DFT results

## bare Al(111), surface Al atom (bonded to 9 Al, and to Zr of the adsorbate; 0.2 Å above the adsorbate-free surface's top heavy atom) beside intact adsorbed ZrCp(NMe2)3, coverage 0.91 per nm²
r2SCAN+rVV10 results
remark: partly dissociated, with a bond stretched by over 18%
shortest bond length Al-Al: 2.81 Å
longest bond length Al-Al: 2.90 Å
bond length Al-Zr (to the adsorbate): 3.13 Å